Calculated properties

We ran r2SCAN+rVV10 on monoclinic cesium calcium bismuth antimonide Cs₂Ca₂BiSb in P2₁/m and found that its volume per atom is 40.0 Å³/atom.
When orthorhombic potassium calcium indium iodide KCaInI₄ in Pnma is calculated with DFT (r2SCAN), the volume per atom is 42.8 Å³/atom.
When tetragonal KPt₂Zn₄ intermetallic in P4/mmm is calculated with DFT (r2SCAN), the volume per atom is 21.2 Å³/atom.
We ran DFT (r2SCAN) on orthorhombic silver palladium gallium selenide AgPd₂GaSe₄ in Pmmn and found that its volume per atom is 21.1 Å³/atom.